DFT results

[DFT (PBE)] Pd3Co3Si2 (#47) (remark: doubtful: it includes the strain energy of another functional's geometry): formation energy = -0.2 eV per atom
[DFT (PBEsol)] InGaAl2O6 (Cm), +3% biaxial strain in the (100) plane: lattice constant a = 12.07 Å, lattice constant b = 3.179 Å, lattice constant c = 6.019 Å, density = 4.959 g/cm³, mean distance to the nearest neighbour = 1.847 Å, shortest distance from Al to its first shell of neighbours = 1.769 Å